[PBE] O6 Sr2 Ti1 Zr1 (I4/m), +0.75% biaxial strain in the (001) plane: out-of-plane strain normal to (001) = -0.455 %
[PBE] La1 Na1 O6 Ru2 (I4̄2m), -0.8% biaxial strain in the (001) plane: out-of-plane strain normal to (001) = 0.610 %
[PBEsol] Ba1 Si4 Sr1 (I4̄m2), +1.5% biaxial strain in the (001) plane: out-of-plane strain normal to (001) = -0.518 %
[PBE] Cl2 Mg1 (P4₂/mnm), +1% biaxial strain in the (001) plane: out-of-plane strain normal to (001) = -0.720 %
[PBE] white tin (Sn), +1.5% biaxial strain in the (001) plane: out-of-plane strain normal to (001) = -1.065 %
[PBE+D3(BJ)] Br2 Cu1 Li1 (P4̄m2), -1.5% biaxial strain in the (001) plane: out-of-plane strain normal to (001) = 2.648 %
[PBE] Ba1 O6 Pb1 Zr2 (P4/mmm), +0.5% biaxial strain in the (001) plane: out-of-plane strain normal to (001) = -0.282 %
[PBE] Ge1 Hf5 N8 (I4̄), -1.5% biaxial strain in the (001) plane: out-of-plane strain normal to (001) = 3.002 %
[PBEsol] Pb4C3Ge (P-4m2), -3% biaxial strain in the (001) plane: out-of-plane strain normal to (001) = 5.611 %
[PBEsol] Cu1 La2 Pd1 Sb4 (P4̄m2), -3% biaxial strain in the (001) plane: out-of-plane strain normal to (001) = 3.891 %
[r2SCAN] Co6 Nb1 Ti1 (P4/mmm), +0.75% biaxial strain in the (001) plane: out-of-plane strain normal to (001) = -0.756 %
[PBE] Ba2 O6 Sn1 Ti1 (P4/mmm), -1% biaxial strain in the (001) plane: out-of-plane strain normal to (001) = 0.733 %
[PBE] LiCr2InF8 (I422), +2.4% biaxial strain in the (001) plane: out-of-plane strain normal to (001) = -1.164 %
[PBE] Nb1 O6 Ru1 Sr2 (I4/m), -1.5% biaxial strain in the (001) plane: out-of-plane strain normal to (001) = 1.155 %
[PBEsol] F6 Li2 Mn1 (P4₂/mnm), -1.6% biaxial strain in the (001) plane: out-of-plane strain normal to (001) = 0.895 %
[PBEsol] Sc5In2N7 (I4/mmm), -0.75% biaxial strain in the (001) plane: out-of-plane strain normal to (001) = 0.526 %